one Sn atom on free-standing monolayer 1H-WSe2 with two Se vacancies, one in each face and as close as they can be, where it lands / r2SCAN+rVV10 / net atomic charge of Sn from Bader analysis 0.43 e / Hirshfeld spin moment of Sn 0.00 μ_B / total spin magnetic moment 0 μ_B / shortest Sn–W distance d<sub>min</sub> 2.93 Å
Rh in Fm-3m, Sn on Rh's site at the top of the slip by 1/6[11-2] on (111) / r²SCAN / net atomic charge of Sn from Bader analysis, site nearest the fault plane 0.88 e / shortest interatomic distance from Sn at the site adjacent to the fault plane (closest site) 2.678 Å / QTAIM charge of Sn at a site remote from the fault 0.90 e / Sn nearest-neighbour distance far from the fault plane 2.723 Å / defect relaxation volume away from the fault, in the bulk-like region 5.4 Å³
quartz (SiO<sub>2</sub>) in P3<sub>2</sub>21, H<sub>i</sub>-Sn<sub>Si</sub>, charge -1, atom: Sn with 3 O at 2.04 to 2.08 Å, part of the defect / r²SCAN / ground-state q<sub>Bader</sub>(Sn) 1.42 e
monoclinic HfO<sub>2</sub> in P2<sub>1</sub>/c, O<sub>i</sub>-Sn<sub>Hf</sub>, charge 0, on the O site with 3 Hf at 2.04 to 2.14 Å, atom: Sn with 7 O at 2.04 to 2.23 Å, part of the defect / r²SCAN / ground-state q<sub>Bader</sub>(Sn) 2.56 e
AlSb in F-43m, tin replacing aluminum at the intrinsic stacking fault on the (111) plane, charge state +1 / r2SCAN (VASP) / net atomic charge of Sn from Bader analysis, site nearest the fault plane 0.4 e / d<sub>min</sub>(Sn–Sb) at the site closest to the fault plane 2.823 Å / distance of the Sn atom from its nominal position when occupying the site nearest the fault plane 0.01 Å / QTAIM charge of Sn at a site remote from the fault 0.4 e / d<sub>min</sub>(Sn–Sb) far from the fault 2.821 Å / off-site shift Δr(Sn) at a site remote from the fault 0.00 Å
H-terminated Si<sub>0.5</sub>Ge<sub>0.5</sub>(100)-(2×1) (one H per dimer atom), Sn atom (in C6H18N3Sn; bonded to 3 N, and to Ge of the surface) of reacted Sn(NMe2)4 (split into C6H18N3Sn (on Ge) and C2H6N (on Si)), adsorbed at an areal density of 0.82/nm² / r2SCAN on r2SCAN+rVV10 geometries (remark: one random arrangement of the alloy; other products may be lower) / ground-state partial charge on Sn from Bader analysis 1.64 e / final-state Bader charge of Sn, including the core-hole charge 1.72 e / Bader electrons gained by the adsorbate upon core-hole creation (overestimates the charge transfer) 0.48
Ru in P6<sub>3</sub>/mmc, Sn substituting for Ru at the unstable stacking fault for 1/3[-12-10] slip on (10-10) / r²SCAN / net atomic charge of Sn from Bader analysis, site nearest the fault plane 0.60 e / shortest interatomic distance from Sn at the site adjacent to the fault plane (closest site) 2.589 Å / QTAIM charge of Sn at a site remote from the fault 0.62 e / Sn nearest-neighbour distance far from the fault plane 2.713 Å / defect relaxation volume away from the fault, in the bulk-like region 6.0 Å³
lone tin atom on a free-standing one-layer 1T-HfS<sub>2</sub> membrane with two S vacancies, one in each face and as near each other as possible, at the relaxed adatom position / r2SCAN+rVV10 / net atomic charge of Sn from Bader analysis -0.41 e / shortest Sn–Hf distance d<sub>min</sub> 3.04 Å
interstitial Sn atom in OSG (SiCOH) with two methyl groups per three Si atoms, q = 0 e, averaged over the simulation cells / r²SCAN (remark: the glass is a bond-switching model) / q<sub>Bader</sub>(Sn) at the migration saddle 0.59 e / M<sub>tot</sub> at the migration TS 0 μ_B / distance from Sn to its nearest atom at the transition state of migration 1.82 Å / transition-state strain energy of the glass matrix for migration 3.28 eV
rutile SnO<sub>2</sub>, C<sub>O</sub>, charge state +2 / r²SCAN (remark: the vacancy's electrons may be shared out unevenly) / Q_Sn (Bader, single atom at r = 4.5 Å from the defect centre) 2.56 e / Q_O (Bader, single atom at r = 5.3 Å from the defect centre) -1.27 e
one excess Sn atom in organosilicate low-k dielectric (SiCOH) with 1/4 of bridges as CH<sub>2</sub>, charge state 0, ground-state site in each structural model, averaged over models / r²SCAN (remark: the glass is a bond-switching model) / net atomic charge of Sn from Bader analysis 0.97 e / total spin magnetic moment 0 μ_B
bare Ir(111) surface, Sn atom (bonded to 4 N, and to 2 Ir of the surface) of intact adsorbed Sn(NMe2)4, adsorbed at an areal density of 0.98/nm² / r2SCAN on r2SCAN+rVV10 geometries (remark: partly dissociated, with a bond stretched by over 18%; at best metastable, as a reacted form is lower) / ground-state partial charge on Sn from Bader analysis 1.77 e / final-state Bader charge of Sn, including the core-hole charge 1.84 e / Bader electrons gained by the adsorbate upon core-hole creation (overestimates the charge transfer) 0.90
gaseous tetramethyltin (SnMe4), Sn atom (bonded to 4 C), isolated molecule / r2SCAN on r2SCAN+rVV10 geometries / ground-state partial charge on Sn from Bader analysis 1.54 e / final-state Bader charge of Sn, including the core-hole charge 1.64 e
an extra Sn atom in amorphous TaN, relaxed from the largest voids, mean over sites / r²SCAN (remark: a learned potential made the glass) / q<sub>Bader</sub>(Sn) at the lowest-barrier saddle point 0.09 e / Bader volume of Sn at the saddle point of the lowest-barrier hop 21.1 Å³ / on-site magnetic moment of tin at the saddle point of the lowest-activation-energy hop 0.0 μ_B / d<sub>min</sub>(Sn–X), X = any atom, at the lowest-energy-barrier saddle point 2.23 Å
interstitial Sn solute atom in hydrogen-containing amorphous silicon nitride (SiN:H, 20% H), charge state +4, ground-state site in each structural model, averaged over models / r²SCAN (remark: the glass is a bond-switching model; the guest binds to a flaw of the glass in some cells) / net atomic charge of Sn from Bader analysis 1.67 e / total spin magnetic moment 0 μ_B
single Sn atom on suspended single-layer 1T-PtSe<sub>2</sub> with one V_Se in the top face, initial adsorption site, atom arriving from below / r2SCAN+rVV10 / net atomic charge of Sn from Bader analysis 0.89 e / Hirshfeld spin moment of Sn 0.00 μ_B / total spin magnetic moment 0 μ_B / shortest Sn–Se distance d<sub>min</sub> 2.68 Å / shortest Sn–Pt distance d<sub>min</sub> 2.76 Å
GaAs in F-43m, tin replacing arsenic at the intrinsic stacking fault on the (111) plane, charge state -1 / r2SCAN (VASP) / net atomic charge of Sn from Bader analysis, site nearest the fault plane -0.1 e / d<sub>min</sub>(Sn–Ga) at the site closest to the fault plane 2.535 Å / distance of the Sn atom from its nominal position when occupying the site nearest the fault plane 0.01 Å / QTAIM charge of Sn at a site remote from the fault -0.1 e / d<sub>min</sub>(Sn–Ga) far from the fault 2.530 Å / off-site shift Δr(Sn) at a site remote from the fault 0.00 Å
α-SnO, V<sub>O</sub>-V<sub>O</sub>, charge 0, atom: Sn with 2 O at 2.30 to 2.33 Å, 2.1 Å from the defect / r²SCAN (remark: the vacancy's electrons may be shared out unevenly) / ground-state q<sub>Bader</sub>(Sn) 0.48 e / Bader charge difference Δq of Sn (defective minus pristine crystal) -0.84 e
isolated Sn atom on substrate-free 1H-MoS<sub>2</sub> single layer with two side-by-side through-thickness S divacancies, at the relaxed adatom position / r2SCAN+rVV10 / net atomic charge of Sn from Bader analysis 0.53 e / Hirshfeld spin moment of Sn 0.00 μ_B / total spin magnetic moment 0 μ_B / shortest Sn–Mo distance d<sub>min</sub> 2.90 Å
amorphous Al<sub>2</sub>O<sub>3</sub> with one added Sn atom, q = +2 e, averaged over the simulation cells / r²SCAN (remark: a learned potential made the glass) / Q<sub>Bader</sub>(Sn) at the initial minimum of the migration path 1.43 e / net spin moment at the initial site of the migration path 0 μ_B / d<sub>NN</sub>(Sn) in the initial state of migration 2.06 Å / E<sub>strain</sub> of the glass (initial state of migration) 3.20 eV
Sn substituted at the Ta position in non-crystalline Ta<sub>4</sub>N<sub>5</sub>, averaged over sites / r²SCAN (remark: a learned potential made the glass) / net atomic charge of Sn from Bader analysis 1.31 e / atomic volume of Sn from Bader analysis 15.8 Å³ / local moment on the Sn atom 0.0 μ_B / shortest interatomic distance from Sn 2.09 Å
clean (110) surface of RuAl, Sn atom (bonded to 3 Cl, and to Ru of the surface) of intact adsorbed SnCl4, adsorbed at an areal density of 1.00/nm² / r2SCAN on r2SCAN+rVV10 geometries (remark: partly dissociated, with a bond stretched by over 18%; at best metastable, as a reacted form is lower) / ground-state partial charge on Sn from Bader analysis 1.31 e / final-state Bader charge of Sn, including the core-hole charge 1.31 e / Bader electrons gained by the adsorbate upon core-hole creation (overestimates the charge transfer) 0.89
beta-Ga2O3 in C2/m, Sn on Ga's site next to a vacancy of O, charge +1, on the O site with 3 Ga at 1.84 to 1.94 Å and the Ga site with 4 O at 1.84 to 1.87 Å, atom: Sn with 3 O at 2.05 to 2.08 Å, part of the defect / r²SCAN / ground-state q<sub>Bader</sub>(Sn) 1.42 e
bare Cu(111), Sn atom (bonded to 3 Cu of the surface) of reacted SnI4 (split into I2Sn (on Cu) and 2 × I (on Cu)), coverage 1.14 per nm² / r2SCAN on r2SCAN+rVV10 geometries (remark: other products may be lower) / ground-state partial charge on Sn from Bader analysis 0.65 e / final-state Bader charge of Sn, including the core-hole charge 0.43 e / Bader electrons gained by the adsorbate upon core-hole creation (overestimates the charge transfer) 1.12